Calculated properties

Calculations on electrons in SrBi2Nb2O9 (space group Cmc21) with r2SCAN + spin-orbit coupling yield an absolute Seebeck coefficient S(T = 600 K) at doping level N = 1e+18 cm⁻³ of -637 μV K⁻¹, an absolute Seebeck coefficient S(T = 600 K) at doping level N = 1e+19 cm⁻³ of -439 μV K⁻¹, an absolute Seebeck coefficient S(T = 600 K) at doping level N = 1e+20 cm⁻³ of -242 μV K⁻¹ and an absolute Seebeck coefficient S(T = 600 K) at doping level N = 1e+21 cm⁻³ of -67 μV K⁻¹.
With r2SCAN, we obtain for Ca2Sc2Si2O (space group I4/mmm) (at 600 K) a median group velocity of heat-carrying phonons along the direction of highest thermal conductivity of 3.3 km/s and a median lifetime of phonons carrying heat along the best-conducting direction of 4.2 ps.
Calculations on Sn4P3 (space group R-3m) with r2SCAN yield a mean CLTE (100 K) of 14.4 ppm/°C, a mean CLTE (200 K) of 17.3 ppm/°C, a mean CLTE (300 K) of 18.0 ppm/°C, a mean CLTE (400 K) of 18.3 ppm/°C, a mean CLTE (500 K) of 18.4 ppm/°C and a mean CLTE (700 K) of 18.6 ppm/°C.
With r2SCAN+U, we obtain for Y2MnO4(AsO4) (space group I-4m2) a mean on-site interatomic force constant (IFC) for Y of 219 N/m, a mean on-site interatomic force constant (IFC) for Mn of 693 N/m, a mean on-site interatomic force constant (IFC) for As of 800 N/m and a mean on-site interatomic force constant (IFC) for O of 252 N/m.